We ran r2SCAN on Mo2MnB2 (space group P4/mbm) and found that its Fermi velocity (RMS average) is 3.62 10⁵ m/s, its ωp,a is 3.30 eV, its plasma frequency for light polarized along b is 3.30 eV and its plasma frequency along the c axis is 3.09 eV.

When V3GaC2 (space group P6_3/mmc) is calculated with r2SCAN, the Fermi velocity (RMS average) is 2.97 10⁵ m/s, the ωp,a is 4.13 eV, the plasma frequency for light polarized along b is 4.13 eV and the plasma frequency along the c axis is 1.97 eV.

When ReSi2 (space group I4/mmm) is calculated with r2SCAN, the Fermi velocity (RMS average) is 7.23 10⁵ m/s, the ωp,a is 5.37 eV, the plasma frequency for light polarized along b is 5.37 eV and the plasma frequency along the c axis is 8.18 eV.

We ran r2SCAN on VNiB3 (space group Cmcm) and found that its Fermi velocity (RMS average) is 2.94 10⁵ m/s, its ωp,a is 3.68 eV, its plasma frequency for light polarized along b is 2.45 eV and its plasma frequency along the c axis is 3.23 eV.

We ran r2SCAN on Ag3Hg (space group Pm-3m) and found that its Fermi velocity (RMS average) is 13.13 10⁵ m/s, its ωp,a is 8.19 eV, its plasma frequency for light polarized along b is 8.19 eV and its plasma frequency along the c axis is 8.19 eV.

When FeB-type zirconium monogermanide is calculated with r2SCAN, the Fermi velocity (RMS average) is 4.87 10⁵ m/s, the ωp,a is 2.31 eV, the plasma frequency for light polarized along b is 2.33 eV and the plasma frequency along the c axis is 2.46 eV.

When NaCa2 (space group P-3m1) is calculated with r2SCAN, the Fermi velocity (RMS average) is 4.92 10⁵ m/s, the ωp,a is 2.71 eV, the plasma frequency for light polarized along b is 2.71 eV and the plasma frequency along the c axis is 4.22 eV.

We ran r2SCAN on Sn4Sb3 (space group R-3m) and found that its Fermi velocity (RMS average) is 10.63 10⁵ m/s, its ωp,a is 6.11 eV, its plasma frequency for light polarized along b is 6.11 eV and its plasma frequency along the c axis is 4.12 eV.

When Ba3Ta4O12 (space group Im-3m) is calculated with r2SCAN, the Fermi velocity (RMS average) is 6.18 10⁵ m/s, the ωp,a is 3.67 eV, the plasma frequency for light polarized along b is 3.67 eV and the plasma frequency along the c axis is 3.67 eV.

When tungsten phosphide (WP) (space group P-6m2) is calculated with r2SCAN, the Fermi velocity (RMS average) is 7.48 10⁵ m/s, the ωp,a is 5.60 eV, the plasma frequency for light polarized along b is 5.60 eV and the plasma frequency along the c axis is 6.72 eV.

When LiNiRhSb (space group P4/nmm) is calculated with r2SCAN, the Fermi velocity (RMS average) is 4.06 10⁵ m/s and the anisotropy ratio of the plasma frequency (max/min) is 1.58.

We ran r2SCAN on RbBiO3 (space group Pm-3m) and found that its Fermi velocity (RMS average) is 2.64 10⁵ m/s, its ωp,a is 2.52 eV, its plasma frequency for light polarized along b is 2.52 eV and its plasma frequency along the c axis is 2.52 eV.